AM05 gives Mn7Ir [I4/mmm] (remark: doubtful: it includes the strain energy of another functional's geometry) an E_form of 0.54 eV atom⁻¹.
LDA gives Cs2SiCl6 [No. 225] an E_form of -1.82 eV atom⁻¹.
LDA gives In2Co3Ge [No. 65] an E_form of 0.03 eV atom⁻¹.
r²SCAN+D4 gives MgPSe2Br [No. 12] (remark: doubtful: it includes the strain energy of another functional's geometry) an E_form of -0.81 eV atom⁻¹.
r²SCAN predicts that ordered Ga0.5Sc0.5N [No. 12] has an E_form of -1.12 eV atom⁻¹.
r²SCAN gives HfSiGe2O8 [No. 65] an E_form of -2.54 eV atom⁻¹.
LDA predicts that Ti2Ru3IrAl2 [P4/mmm] has an E_form of -0.83 eV atom⁻¹.
MS-B86bl predicts that CdCaNH [No. 186] has an E_form of -0.21 eV atom⁻¹.